1. stranskiite (CuZn₂(AsO₄)₂), T/K = 300: r²SCAN median group speed of heat-carrying modes in the direction of poorest heat conduction 1.5 km/s, κ-weighted median phonon lifetime for transport along the least conductive direction 11 ps
2. antipolar orthorhombic zirconium oxide: r²SCAN specific isochoric heat capacity cv at T = 298 K 0.458 kJ/(kg K)
3. Cs2 Ge3 O9 Ti1 (space group P6₃/m): r²SCAN E_form -2.22 eV per atom
4. La4 N2 S3 (space group C2/c): r²SCAN vibrational Helmholtz free energy at 50 K 38 meV atom⁻¹, vibrational Helmholtz free energy at 100 K 35 meV atom⁻¹, vibrational Helmholtz free energy at 200 K 18 meV atom⁻¹, vibrational Helmholtz free energy at 298 K -10 meV atom⁻¹, vibrational Helmholtz free energy at 600 K -135 meV atom⁻¹, vibrational Helmholtz free energy at 1000 K -359 meV atom⁻¹
5. Cu3 S1 Se3 Ta1 (space group R3m): r²SCAN Cu-projected mean phonon frequency 130 cm^-1, Ta-projected mean phonon frequency 162 cm^-1, Se-projected mean phonon frequency 164 cm^-1, S-projected mean phonon frequency 280 cm^-1
6. delafossite YbAgO₂: r²SCAN Ag RMS displacement per axis at 298 K 0.132 Å, Yb RMS displacement per axis at 298 K 0.074 Å, O RMS displacement per axis at 298 K 0.081 Å
7. F1 La1 Mo2 O7 (space group P2/c): r²SCAN static dielectric constant κ 14.5
8. rock-salt scandium monoarsenide: HSE06 + SOC undoped Seebeck coefficient at 300 K -5 μV K⁻¹, undoped Seebeck coefficient at 600 K -10 μV K⁻¹, undoped Seebeck coefficient at 900 K -15 μV K⁻¹
9. Ge2 Mo1 O6 (space group C2/c): r²SCAN+U E_form -1.85 eV per atom
10. As2 Ru3 Ti2 (space group R3m): HSE06 + SOC ratio of a-axis electrical conductivity to relaxation time at 600 K without doping 0.0012 ×10¹⁸ per Ω m s, ratio of a-axis electrical conductivity to relaxation time at 900 K without doping 0.043 ×10¹⁸ per Ω m s, conductivity-to-relaxation-time ratio (undoped, c direction, 600 K) 0.0011 ×10¹⁸ per Ω m s, conductivity-to-relaxation-time ratio (undoped, c direction, 900 K) 0.040 ×10¹⁸ per Ω m s
11. Ag1 Rh1 S2 (space group R3̄m), n-type carriers: r²SCAN + SOC (remark: The undoped crystal's own electrons and holes change the coefficient by 10 μV/K or more up to 10¹⁸ per cm³ at 900 K, and the second set's often at heavier doping and lower temperature too. Those values hang on the gap, and on giving electrons and holes the same relaxation time. r2SCAN usually makes a gap too narrow. HSE06 gives these bands a gap of 1.64 eV) 600 K Seebeck coefficient when doped to 1e+18 carriers per cubic centimeter -597 μV K⁻¹, 600 K Seebeck coefficient when doped to 1e+19 carriers per cubic centimeter -400 μV K⁻¹, 600 K Seebeck coefficient when doped to 1e+20 carriers per cubic centimeter -211 μV K⁻¹, 600 K Seebeck coefficient when doped to 1e+21 carriers per cubic centimeter -76 μV K⁻¹
12. KSnSb (space group P63mc): r²SCAN + SOC (remark: The undoped crystal's own electrons and holes change the coefficient by 10 μV/K or more up to 10¹⁸ per cm³ at 600 K and up to 10¹⁹ at 900 K, and the second set's often at heavier doping and lower temperature too. Those values, of which some even have their sign reversed, hang on the gap, and on giving electrons and holes the same relaxation time. r2SCAN usually makes a gap too narrow. HSE06 gives these bands a gap of 0.64 eV) ratio of electrical conductivity to relaxation time at 300 K without doping 0.00016 ×10¹⁸ per Ω m s, ratio of electrical conductivity to relaxation time at 600 K without doping 0.055 ×10¹⁸ per Ω m s, ratio of electrical conductivity to relaxation time at 900 K without doping 0.49 ×10¹⁸ per Ω m s